Calculated properties

1. Si-terminated bare CoSi2(111) surface (outermost trilayer Si-Co-Si), Cl atom (in Cl3Nb; bonded to Nb) of reacted NbCl5 (split into Cl3Nb (on Co and Si) and 2 × Cl (on Si)), surface coverage 0.91 nm⁻²: r2SCAN+rVV10 (remark: other products may be lower) interatomic distance between bonded Cl and Nb atoms 2.33 angstrom, height z (z = 0 at the top heavy atom of the adsorbate-free surface) 3.3 angstrom
2. adsorbate-free Ir (111) facet, Cl atom (bonded to Nb) of intact adsorbed NbCl5, surface coverage 0.98 nm⁻²: r2SCAN+rVV10 interatomic distance between bonded Cl and Nb atoms 2.34 angstrom, height z (z = 0 at the top heavy atom of the adsorbate-free surface) 4.5 angstrom